Simulation summary

Crystal	Symmetry	Case	Functional	Remark	top zone-centre optical mode [1/cm]
Co2HfSi2	I4/mmm	(110) biaxial strain, ε = -1%	HISS	without LO-TO splitting	562
Al4NP3	R3m	-	PET-OMAD-S (machine-learned potential)	without LO-TO splitting	677
MgYCo4	F-43m	-	BEEF-vdW	without LO-TO splitting	278
Cd2SnGeP4	I-4	+2.4% biaxial strain in the (100) plane	DFT-PBEsol	without LO-TO splitting	349
Pt3Si2Zr	P6/mmm	-	BEEF-vdW	without LO-TO splitting	408
AgCl6Rb2Sc	Fm-3m	-	CHGNet 0.3.0 (machine-learned potential)	without LO-TO splitting	250
Pb3S4TeZn2	R3m	-	DFT-PBEsol	without LO-TO splitting	309
Ga4Sb2SnTe	I-42m	at a pressure of 8 GPa	DFT (LDA)	without LO-TO splitting	275
BrCaInO2	C2/m	-	DFT-PBEsol	without LO-TO splitting	559
Ag2BeSnTe4	I-42m	-	DFT-PBEsol	without LO-TO splitting	465
GaNa2S4Sc	I-4	-	DFT-PBEsol	without LO-TO splitting	362
L21 AlCu2Ti	-	(001) biaxial strain, ε = -1.6%	DFT-HSE06	without LO-TO splitting	303
BeCd4S5	I-4	at a pressure of 0.5 GPa	DFT-r2SCAN	without LO-TO splitting	486
CoNi7	Fm-3m	-	DFT-PBEsol	without LO-TO splitting	312
CGaW2	R3m	(0001) biaxial strain, ε = +2.4%	DFT-r2SCAN	without LO-TO splitting	629
Ba3Lu2O7	I4/mmm	-	MACE-MPA-0 (machine-learned potential)	without LO-TO splitting	526
ordered Cs0.6Li0.4I	Imm2	-	DFT-PBEsol	without LO-TO splitting	317
NaSrTlCl6	P312	-	DFT-PBEsol	without LO-TO splitting	234
NiCo3Si4	R3	-	DFT-r2SCAN	without LO-TO splitting	439
AlLaPd2	R-3m	-	HISS	without LO-TO splitting	275
MgCdZn2S4	I-42m	+1.5% uniaxial strain along [110]	DFT-PBEsol	without LO-TO splitting	365
BInNbTi2	P4/mmm	-	DFT-HSE06	without LO-TO splitting	706
AuInPd4	C2/m	-	DFT-HSE06	without LO-TO splitting	193
Cs2As2TeSSe4	P1	-	DFT-PBEsol	without LO-TO splitting	289